Simulation summary

| Formula | Space group | Theory | Result | observed |
|---|---|---|---|---|
| CeYAl2O6 | Imm2 | r2SCAN+U | volume 10.5 Å³ per atom | - |
| ScNi2P2 | I4/mmm | r2SCAN | plasma frequency 4.07 eV; rms Fermi velocity 5.47 ×10⁵ m/s; resistivity times mean free path 16.5 ×10⁻¹⁶ Ω m²; lowest plasma frequency 3.89 eV; highest plasma frequency 4.41 eV; resistivity times mean free path along best axis 14.0 ×10⁻¹⁶ Ω m² | - |
| Pb4GeS5 | I4 | r2SCAN + SOC | valence spin splitting 82 meV; valence spin splitting coefficient α 1.7 eV Å; conduction spin splitting 160 meV; conduction spin splitting coefficient α 2.4 eV Å | - |
| La2Ir4CuGa3 | P-4m2 | r2SCAN | states at the Fermi level per eV per atom of its element (La 5d) 0.41; states at the Fermi level per eV per atom of its element (La 4f) 0.057; states at the Fermi level per eV per atom of its element (Ir 5d) 0.34; states at the Fermi level per eV per atom of its element (Cu 3d) 0.10; states at the Fermi level per eV per atom of its element (Ga 4s) 0.056; states at the Fermi level per eV per atom of its element (Ga 4p) 0.37 | - |
| AgSn2SbSe4 | P2/m | r2SCAN+rVV10 | plasma frequency 1.91 eV; rms Fermi velocity 5.29 ×10⁵ m/s; resistivity times mean free path 79.2 ×10⁻¹⁶ Ω m²; lowest plasma frequency 1.45 eV; highest plasma frequency 2.39 eV; resistivity times mean free path along best axis 58.8 ×10⁻¹⁶ Ω m² | - |
| BiZnF5 | P21/c | r2SCAN shifted to the HSE06 gap | refractive index at 589 nm (at 32° from c) 1.65; refractive index at 589 nm (along b) 1.66; refractive index at 589 nm (at 37° from a) 1.68 | - |
| PbMgIn2I6 | R3 | r2SCAN+rVV10 | formation energy -0.72 eV per atom | - |
| RbAcSn2Br8 | P-1 | r2SCAN+rVV10 | formation energy -1.46 eV per atom | - |
| HfZn2Ga | P4/mmm | r2SCAN | states at the Fermi level 0.26 per eV per atom | - |
| V3CoNi2 | P4/mmm | r2SCAN | field gradient Vzz (Co) 0.86 ×10²¹ V/m²; field gradient's asymmetry (Co) 0.00; quadrupole coupling size (Co) 8.78 MHz; highest NQR line (Co) 1.88 MHz; field gradient Vzz (Ni) -1.71 ×10²¹ V/m²; field gradient's asymmetry (Ni) 0.00 | - |
| Zn2(BO3)Cl | R-3c | r2SCAN shifted to the HSE06 gap | onset of direct absorption at 1 per μm 5.63 eV; calculated onset above band gap 0.19 eV; onset of direct absorption at 10 per μm 6.45 eV; direct absorption at 589 nm 0.00 per μm; efficiency of an ideal solar cell 0.5 μm thick by direct absorption 0.0 % | - |
| Ta3WMo4 | P4/mmm | r2SCAN | interband ε2 (3 eV) 19; interband ε2 (5 eV) 18 | - |
| indium(III) telluride (In2Te3) | Imm2 | r2SCAN+rVV10 shifted to the HSE06 gap | calculated onset above band gap 0.39 eV; onset of direct absorption at 10 per μm 2.16 eV; direct absorption at 589 nm 8.2 per μm; efficiency of an ideal solar cell 0.5 μm thick by direct absorption 23.1 % | - |
| VCrZn4 | F-43m | r2SCAN | site moments (V) -2.49 μB; site moments (Cr) 3.50 μB | - |
| benitoite-type KMgP3O9 | - | r2SCAN | gap slope with pressure 60.3 meV/GPa; calculated gap slope with log volume -3.86 eV; calculated least direct gap slope with log volume -4.33 eV; hydrostatic bulk modulus 64.0 GPa | - |
| SmGaSb2 | C2221 | r2SCAN+rVV10 | states at the Fermi level 0.20 per eV per atom | - |
| Fe5CoGa2 | Pbam | r2SCAN | formation energy -0.13 eV per atom | - |
| cubic perovskite LaCuO3 | - | r2SCAN | electron effective mass 0.68 electron masses | - |
| TaPd6Au5 | Cmmm | r2SCAN | volume 16.1 Å³ per atom | - |
| LiTaO3 | Pnma | GW (G₀W₀@r2SCAN) | calculated band gap 4.65 eV | LiTaO3 (R3c): band gap = 4.7 eV |
| LaMgPtAl | Cmc21 | r2SCAN | elastic constant (C44) 38.1 GPa; elastic constant (C55) 60.6 GPa; elastic constant (C66) 31.0 GPa | - |
| K3Hg4 | Immm | r2SCAN | states at the Fermi level per eV per atom of its element (Hg 5d) 0.005 | - |
| C12H8FN3 | P-1 | r2SCAN+rVV10 | bulk over shear modulus 2.05; longitudinal sound speed 3.77 km/s; transverse sound speed 2.05 km/s; mean sound speed 2.29 km/s; Debye temperature 323 K; minimum lattice thermal conductivity 0.98 W/(m K) | - |
| ordered Hf2.5Zr2.5Sb3 | Amm2 | r2SCAN | states at the Fermi level per eV per atom of its element (Hf 5d) 0.79; states at the Fermi level per eV per atom of its element (Zr 4d) 1.16; states at the Fermi level per eV per atom of its element (Sb 5s) 0.011; states at the Fermi level per eV per atom of its element (Sb 5p) 0.092 | - |